| Formula | Symmetry | System | Functional | Remark | Result |
|---|---|---|---|---|---|
| ordered In₀.₇₅Ga₀.₂₅P₀.₂₅As₀.₇₅ | R3m, No. 160 | neutral In-on-P antisite, 32-atom cell | DFT-LDA | doubtful: the moment doesn't fit the electron count, so bands are partly filled on this k-mesh | net magnetic moment of the simulation cell (spin only) 0.654 μB; maximum atom-resolved spin moment 0.161 μB |
| InCrO₂Cl₂ | Pmm2, No. 25 | Sn at the Cr position, 1 in 4 | DFT-LDA | - | net magnetic moment of the simulation cell (spin only) 8 μB; maximum atom-resolved spin moment 2.978 μB |
| NiO | R3̄m, No. 166 | neutral missing O atom, 28-atom cell | PBEsol+U | - | net magnetic moment of the simulation cell (spin only) 0.000 μB; maximum atom-resolved spin moment 1.644 μB |
| ordered InP₀.₅As₀.₅ | R3m, No. 160 | neutral missing In atom (next to 1 As and 3 P), 28-atom cell | r2SCANh | doubtful | net magnetic moment of the simulation cell (spin only) 3 μB |